Calculated properties

1. ScMg5Ga6 [Immm]: r2SCAN meta-GGA L* value 88, a* coordinate in CIELAB color space 2, b* coordinate in CIELAB colour space 3, CIELAB chroma C* 4
2. BaPtCuGa5 [Imm2]: r2SCAN meta-GGA L* value 84, a* coordinate in CIELAB color space 0.00, b* coordinate in CIELAB colour space 3, CIELAB chroma C* 3
3. Sc3Hf2Zr3 [Immm]: r2SCAN meta-GGA L* value 78, a* coordinate in CIELAB color space 5, b* coordinate in CIELAB colour space 6, CIELAB chroma C* 8
4. Ca3Rh7B2 [R-3m]: r2SCAN meta-GGA L* value 84, a* coordinate in CIELAB color space 1, b* coordinate in CIELAB colour space 12, CIELAB chroma C* 12
5. ScSb2 [Pnma]: r2SCAN meta-GGA L* value 80, a* coordinate in CIELAB color space -2, b* coordinate in CIELAB colour space -1, CIELAB chroma C* 2
6. Cu2O [Imma]: r2SCAN meta-GGA L* value 63, a* coordinate in CIELAB color space -1, b* coordinate in CIELAB colour space -6, CIELAB chroma C* 6
7. MgIr2Ga2 [P4/mbm]: r2SCAN meta-GGA L* value 77, a* coordinate in CIELAB color space -2, b* coordinate in CIELAB colour space 2, CIELAB chroma C* 3
8. CaLaAg4 [F-43m]: r2SCAN meta-GGA L* value 83, a* coordinate in CIELAB color space -5, b* coordinate in CIELAB colour space 21, CIELAB chroma C* 22
9. Zr12AgAl3 [P4/mmm]: r2SCAN meta-GGA L* value 80, a* coordinate in CIELAB color space 0.00, b* coordinate in CIELAB colour space 1, CIELAB chroma C* 1
10. BiIn3Te2 [I4/mmm]: r2SCAN+rVV10 L* value 80, a* coordinate in CIELAB color space 4, b* coordinate in CIELAB colour space -3, CIELAB chroma C* 5
11. HfNbCAs [P63mc]: r2SCAN meta-GGA L* value 74, a* coordinate in CIELAB color space 3, b* coordinate in CIELAB colour space 5, CIELAB chroma C* 6
12. Pt2AlCrO8 [Immm]: r2SCAN meta-GGA L* value 54, a* coordinate in CIELAB color space -1, b* coordinate in CIELAB colour space -4, CIELAB chroma C* 4